[PBE0-D3(BJ)] gaseous ZnCl(OCH2CF3): dipole moment = 1.88 D, highest occupied molecular orbital (HOMO) energy = -8.44 eV, calculated E_gap (HOMO-LUMO) = 7.06 eV, E_ZPVE = 127.5 kJ/mol, standard molar entropy at 298 K = 402 J/(mol K), strongest IR band position (harmonic) = 1216 cm^-1
[PBE0-D3(BJ)/SMD//B3LYP-D4] OH⁻-induced Si–Si bond breaking in water at SiH-Si underneath the dimer of the H-passivated Si9 cage mimicking Si(100), 3 additional explicit water molecules, 1 M etchant, associative mechanism (remark: this method missed its lab check): ΔG of the reactant complex vs. separated reactants (25 °C) = 32.9 kJ/mol, Gibbs energy of activation Δ‡G for TS1 measured from the isolated reactants (formation of the Si-O bond, 25 °C) = 54.3 kJ/mol, ΔG for forming the first intermediate, an adduct, from the separate reactants at 25 °C = 35.5 kJ/mol, Gibbs energy change from the separated reactants to transition state 2 (Si–Si bond scission) at 25 °C = 54.0 kJ/mol, ΔG of the second intermediate vs. separated reactants (bond broken, new group bound to the center, 25 °C) = 35.8 kJ/mol, G(TS3, H transfer) − G(isolated reactants) at 25 °C = 37.9 kJ/mol